Calculations on Tc_Al in wurtzite aluminum nitride (charge -2, spin 2, about Cs symmetry, nucleus: Al with 4 N at 1.82 to 1.91 Å, 3.33 Å from the atom with the most spin, mean of 2 alike) with DFT-HSE06 (remark: the isotropic part lacks core polarization) yield a smallest-magnitude principal component of A(²⁷Al) of 2.89 MHz, an aluminum-27 A-tensor principal value ranked second by magnitude of 3.52 MHz and a largest-magnitude principal component of A(²⁷Al) of 4.50 MHz.